Computed values

Compound & System & Method & Remark & Relative energy with respect to the wurtzite phase [meV per formula unit] \\
\hline
rock salt Ga0.75Sc0.25N with Lu on 12.5% of the cation sites & stress-free, one quasi-random Ga30Sc12Lu6N48 cell & DFT (r2SCAN) & the same calculation in r2SCAN+rVV10 missed its lab check & 388.3 \\
zinc blende ZnO with Mg on 33.3% of the cation sites & stress-free, one quasi-random Zn32Mg16O48 cell & r2SCAN+rVV10 & not checked against measurements & 28.4 \\
GaN, layered hexagonal, buckling suppressed by constraint, Sb dopant on 8.33% of cation sites & fully relaxed Ga44Sb4N48 supercell, one special quasi-random structure & DFT (r2SCAN) & not checked against measurements & 483.4 \\
layered hexagonal polymorph of AlN (kept unbuckled) containing 8.33% magnesium in its cation sublattice and 8.33% oxygen in its anion sublattice & fully relaxed Al44Mg4N44O4 supercell, one special quasi-random structure & DFT-PBEsol & not checked against measurements & 150.2 \\
cubic rocksalt (B1) AlN with 8.33% boron substitution on the cation sublattice & fully relaxed Al44B4N48 supercell, one special quasi-random structure & DFT (r2SCAN) & the same calculation in r2SCAN+rVV10 missed its lab check & 421.5 \\
zinc and hafnium co-doped zinc blende AlN, 16.7 at.% Zn and 16.7 at.% Hf on the cation sublattice & fully relaxed Al32Zn8Hf8N48 supercell, one special quasi-random structure & DFT (r2SCAN) & not checked against measurements & 32.3 \\
calcium and vanadium co-doped zinc blende AlN, 4.17 at.% Ca and 2.08 at.% V on the cation sublattice & fully relaxed Al45Ca2VN48 supercell, one special quasi-random structure & DFT (r2SCAN) & not checked against measurements & 66.0 \\
ZnO, layered hexagonal, buckling suppressed by constraint, Sr dopant on 4.17% of cation sites & fully relaxed Zn46Sr2O48 supercell, one special quasi-random structure & r2SCAN+rVV10 & not checked against measurements & 116.2 \\
rock-salt GaN co-doped with 8.33 at.% Ca and 8.33 at.% Ge (cation basis) & fully relaxed Ga40Ca4Ge4N48 supercell, one special quasi-random structure & DFT (r2SCAN) & the same calculation in r2SCAN+rVV10 missed its lab check & 756.7 \\
calcium and silicon co-doped zinc blende AlN, 16.7 at.% Ca and 16.7 at.% Si on the cation sublattice & fully relaxed Al32Ca8Si8N48 supercell, one special quasi-random structure & r2SCAN+rVV10 & not checked against measurements & 64.3 \\
cubic rocksalt (B1) Al0.67Sc0.33N with 16.7% yttrium substitution on the cation sublattice & fully relaxed Al24Sc16Y8N48 supercell, one special quasi-random structure & r2SCAN+rVV10 & this method missed its lab check & 95.3 \\
zinc and niobium co-doped zinc blende GaN, 33.3 at.% Zn and 16.7 at.% Nb on the cation sublattice & fully relaxed Ga24Zn16Nb8N48 supercell, one special quasi-random structure & r2SCAN+rVV10 & not checked against measurements & 31.3 \\
Ga0.75Sc0.25N, layered hexagonal, buckling suppressed by constraint, Gd dopant on 4.17% of cation sites & fully relaxed Ga34Sc12Gd2N48 supercell, one special quasi-random structure & HSE06 on r2SCAN+rVV10 geometries & not checked against measurements & 257.2 \\
cubic (B1) Al0.75Sc0.25N with 12.5% Be on the cation sublattice and 4.17% compensating vacancies on the N sublattice & fully relaxed Al30Sc12Be6N46 supercell, one special quasi-random structure & DFT-PBEsol & the same calculation in r2SCAN+rVV10 missed its lab check & 55.2 \\
cubic rocksalt (B1) Al0.67Sc0.33N with 4.17% gadolinium substitution on the cation sublattice & fully relaxed Al30Sc16Gd2N48 supercell, one special quasi-random structure & DFT (r2SCAN) & the same calculation in r2SCAN+rVV10 missed its lab check & 200.4 \\
B3-type ZnO with Be at 41.7% cation-site occupancy & fully relaxed Zn28Be20O48 supercell, one special quasi-random structure & DFT-PBEsol & not checked against measurements & -11.3 \\
rock salt GaN with Ca on 8.33% of the cation sites and Si on 8.33% of the cation sites & stress-free, one quasi-random Ga40Ca4Si4N48 cell & HSE06 on r2SCAN+rVV10 geometries & the same calculation in r2SCAN+rVV10 missed its lab check & 772.0 \\
Al0.75Sc0.25N:Zn (layered hexagonal, planarity enforced, Zn = 18.8% of cations, compensating V_N = 6.25% of N sites) & fully relaxed Al27Sc12Zn9N45 supercell, one special quasi-random structure & r2SCAN+rVV10 & not checked against measurements & 44.9 \\
calcium and tantalum co-doped zinc blende AlN, 33.3 at.% Ca and 16.7 at.% Ta on the cation sublattice & fully relaxed Al24Ca16Ta8N48 supercell, one special quasi-random structure & r2SCAN+rVV10 & not checked against measurements & 70.7 \\
layered hexagonal (held flat) AlN with compensating vacancies on 4.17% of the cation sites and compensating vacancies on 4.17% of the N sites & relaxed lattice, Al46N46 simulation cell & DFT-PBEsol & not checked against measurements & 111.7 \\
zinc blende Al0.83Sc0.17N with In on 12.5% of the cation sites & stress-free, one quasi-random Al34Sc8In6N48 cell & HSE06 on r2SCAN+rVV10 geometries & not checked against measurements & 68.7 \\
B3-type AlN with Er at 50% cation-site occupancy & fully relaxed Al24Er24N48 supercell, one special quasi-random structure & r2SCAN+rVV10 & not checked against measurements & 154.3 \\
GaN, layered hexagonal, buckling suppressed by constraint, La dopant on 4.17% of cation sites & fully relaxed Ga46La2N48 supercell, one special quasi-random structure & DFT-PBEsol & not checked against measurements & 442.1 \\
B3-type GaN with Sc at 33.3% cation-site occupancy & fully relaxed Ga32Sc16N48 supercell, one special quasi-random structure & DFT (r2SCAN) & not checked against measurements & 57.3 \\